Computed values

At the r²SCAN+rVV10 level, rhombohedral silver indium diselenide [R3̄m] (uniaxial strain ∥ [11̄00]: +1.5%) shows a DOS near EF (about ±0.2 eV) of 0.117 states/eV per atom, an E(ε) − E(0) of 0.211 meV/atom and a uniaxial stress σ (positive in tension) of 0.675 GPa.
At the PBEsol level, trigonal As2 Os3 [P3̄m1] (shear strain of +3% between the [0001] and [112̄0] directions) shows a DOS near EF (about ±0.2 eV) of 0.702 states/eV per atom, an E(ε) − E(0) of 4.035 meV/atom and a shear stress component of 2.754 GPa.
At the PBEsol+SOC level, ScPdCoGa [F-43m] (remark: not the ground state) shows a DOS near EF (about ±0.2 eV) of 0.552 states/eV per atom, a maximum local spin moment of 0.830 Bohr magnetons and a maximum magnitude of the site-projected orbital moment of 0.048 Bohr magnetons.
According to r2SCAN, ScAuGe [P63mc] (-1% uniaxial strain along [11-20]) has a DOS near EF (about ±0.2 eV) of 0.323 states/eV per atom, an E(ε) − E(0) of 0.730 meV/atom and a uniaxial stress σ (positive in tension) of -1.238 GPa.
At the PBEsol level, orthorhombic Pd1 Si2 [Pnnm] shows a DOS near EF (about ±0.2 eV) of 0.309 states/eV per atom, a Hill-averaged shear modulus GH of 55.78 GPa, a VRH-averaged elastic modulus E of 148.4 GPa, a νH of 0.331, a polycrystalline longitudinal elastic wave velocity vl of 6.168 km/s and a transverse elastic wave velocity in the polycrystal of 3.104 km/s.
According to r²SCAN+SOC, tetragonal Ca2 Cu1 Sr1 [P4mm] (using the SrCa₂Au cell parameters) has a DOS near EF (about ±0.2 eV) of 0.913 states/eV per atom and a ⟨vF⟩ of 3.559 10⁵ m/s.
At the vdW-DF-cx level, rhombohedral Hf1 N2 Sc1 [R3̄m] shows a DOS near EF (about ±0.2 eV) of 0.228 states/eV per atom and a ⟨vF⟩ of 8.566 10⁵ m/s.
At the MS-PBEl level, trigonal Mo2 Nb4 W3 [P3̄m1] shows a DOS near EF (about ±0.2 eV) of 0.513 states/eV per atom.
According to HISS+SOC, cubic Pd3 Ru1 [Pm3̄m] has a DOS near EF (about ±0.2 eV) of 0.612 states/eV per atom and a ⟨vF⟩ of 4.666 10⁵ m/s.
At the HSE06 level, orthorhombic Co2 Hf1 Zn1 Zr1 [Imm2] (uniaxial strain ∥ [010]: +1.5%) shows a DOS near EF (about ±0.2 eV) of 0.537 states/eV per atom, an E(ε) − E(0) of 2.179 meV/atom and a uniaxial stress σ (positive in tension) of 3.044 GPa.
At the r²SCAN+SOC level, tetragonal Pd3 W1 [I4/mmm] shows a DOS near EF (about ±0.2 eV) of 0.610 states/eV per atom and a ⟨vF⟩ of 4.003 10⁵ m/s.
According to HSE06, hexagonal Ga2 Pd1 Ru1 Ti2 [P6̄m2] (pressure: 12 GPa) has a DOS near EF (about ±0.2 eV) of 0.428 states/eV per atom.
According to HSE06, Ti2Ru4RhAl3 [P4mm] has a DOS near EF (about ±0.2 eV) of 0.293 states/eV per atom.
At the r²SCAN+rVV10 level, cubic B1 Ru3 Zr1 [Pm3̄m] shows a DOS near EF (about ±0.2 eV) of 0.439 states/eV per atom.
According to HSE06, tetragonal Ir1 La1 Sb1 [I4₁md] has a DOS near EF (about ±0.2 eV) of 0.346 states/eV per atom.
According to mBEEF, TiPt5P [P4/mmm] has a DOS near EF (about ±0.2 eV) of 0.527 states/eV per atom.